orthorhombic GaInAsSb in P2221, no. 17, neutral O at an interstitial site (O_i), cell size N_atoms = 32 | hybrid DFT (HSE06) | computed largest eigenvalue gap in the neighborhood of the Fermi level: 0.450 eV | computed HOMO-LUMO gap: 0.450 eV
SrPuO4 in R-3m, Nb substituting for Pu, 1 in 4 | DFT (PBEsol) | c lattice constant: 17.60 Å | average nearest-neighbor distance at the 2-coordinate dopant site: 1.883 Å | volumetric strain based on volume per atom: 5.348 %
orthorhombic ordered LaGa0.5Al2.5 in Amm2, no. 38, (010) surface plane, thickness t = 9.9 Å | hybrid DFT (HSE06) (remark: doubtful) | density of states N(E) averaged over approximately E_F ± 0.2 eV: 0.445 states/eV per atom
hexagonal Mg3Ru2PtSn3 intermetallic in P-62m, no. 189, (10-10) surface plane, thickness t = 19.4 Å | DFT (r2SCAN) | average nearest-neighbor distance: 2.684 Å | geometric slab thickness excluding atomic radii: 17.98 Å | minimum nearest-neighbour distance: 2.604 Å
tetragonal ScPt6Zn intermetallic in P4/mmm, no. 123 | hybrid DFT (HSE06) | density of states N(E) averaged over approximately E_F ± 0.4 eV: 0.551 states/eV per atom
MoWSeTe3, S dopant on a Te site (S_Te) (site 1 of 3) in a sheet, 1 out of 18 | HISS+SOC (remark: doubtful) | VBM depth below vacuum: 5.2 eV
rhombohedral Co4Pd2Ni intermetallic in R3m, no. 160 | DFT (PBEsol) | V/N: 12 A^3/atom
hexagonal AlMn4C2As in P-6m2, no. 187, Si dopant on a C site (Si_C), 1 out of 8 | MS0 | density of states N(E) averaged over approximately E_F ± 0.4 eV: 0.410 states/eV per atom | electron spin polarization in an energy window around E_F: -18.39 % | cell spin magnetic moment: 30.53 Bohr magnetons | largest on-site spin moment: 2.380 Bohr magnetons
monoclinic Sc4FeGa intermetallic in C2/c, no. 15, (110) surface plane, thickness t = 12.5 Å | DFT (PBEsol) | E_vac − E_F: 3.5 eV
trigonal scandium ruthenium phosphide Sc6RuP2 in P31m, no. 157, neutral Sc vacancy defect (Vac_Sc) (12-fold site), 27-atom supercell, elemental reference states | DFT (PBEsol) | formation energy: 1.7 eV
delafossite copper gallium oxide, (10-10) surface plane, thickness t = 4.3 Å | DFT (PBEsol) | γ_surf: 1.8 J m⁻²
Ni2Cu in C2/c, (001) surface, 6.1 Å film | HSEsol (remark: doubtful: the cells may be in different spin or electronic states, so their differences needn't come from the stated change) | density of states N(E) averaged over approximately E_F ± 0.2 eV: 0.209 states/eV per atom | electron spin polarization in an energy window around E_F: -0.20 % | largest on-site spin moment: 0.962 Bohr magnetons
orthorhombic vanadium pentoxide in Pmmn, no. 59, Ru dopant on a vanadium site (Ru_V), 1 out of 8 | DFT (r2SCAN) | unit-cell parameter a: 3.592 Å | b lattice parameter: 11.58 Å | c lattice constant: 4.269 Å | average nearest-neighbor distance at the 5-coordinate dopant site: 1.885 Å | volumetric strain based on volume per atom: -0.446 %
Ba2Zn4Ga3Ge in C222, neutral Ge-on-Ga antisite (5-fold site), 30-atom cell, from the pure elements | r2SCAN+rVV10+SOC (remark: doubtful: it includes the strain energy of another functional's geometry) | formation energy: -0.4 eV
tetragonal ordered Sr0.5Ca1.5Zn in P4mm, no. 99, Au dopant on a Zn site (Au_Zn) (next to 4 Ca and 4 Sr), 1 out of 8 | hybrid DFT (HSE06) | ΔE_sub: -1.1 eV
Au2CuSn3 in P312 | SCAN+rVV10 | density of states N(E) averaged over approximately E_F ± 0.4 eV: 0.358 states/eV per atom
monoclinic SrLa3Al8 intermetallic in Cm, no. 8, neutral La antisite on the Al site (La_Al) (site 1 of 4), cell size N_atoms = 36 | r2SCAN+SOC | density of states N(E) averaged over approximately E_F ± 0.4 eV: 0.523 states/eV per atom
rhombohedral barium orthovanadate in R-3m, no. 166, Al dopant on a vanadium site (Al_V), 1 out of 4 | hybrid DFT (HSE06) (remark: doubtful: it includes the strain energy of another functional's geometry) | ΔE_sub: 5.3 eV
orthorhombic In6P2AsSb3 in Pmm2, no. 25, neutral As antisite on the P site (As_P) (site 2 of 2), cell size N_atoms = 24 | DFT (r2SCAN) | computed HOMO-LUMO gap: 0.048 eV
rhombohedral scandium molybdenum oxide ScMoO2 in R-3m, no. 166, (10-10) surface plane, thickness t = 8.7 Å | hybrid DFT (HSE06) | computed band-gap energy: 0.0 eV
rhombohedral ordered In0.25Al0.75Sb in R3m, no. 160, (11-20) surface plane, thickness t = 8.8 Å | hybrid DFT (HSE06) | computed minimum direct band gap: 1.756 eV
tetragonal NbRu3Co2Al4 intermetallic in P4mm, no. 99 | DFT (r2SCAN) (remark: without LO-TO splitting) | highest Γ-point phonon frequency: 400 cm⁻¹
tetragonal magnesium boron nitride in P4/mmm, no. 123 | HSE12s | computed minimum direct band gap: 1.609 eV
hexagonal YNi2Al3 intermetallic in P6/mmm, no. 191, neutral Al vacancy defect (Vac_Al) (site 1 of 2), 36-atom supercell, elemental reference states | r2SCAN+SOC | formation energy: 3.1 eV